Formula & Symmetry & Method & Remark & Energy of mixing from CoNiGa2 and CoNiHg2 in the P4/mmm structure [meV/atom] \\
\hline
HgGaNiCo & Pmmm, orthorhombic & DFT (PBEsol) & doubtful: two programs disagree under PBEsol & 62.31 \\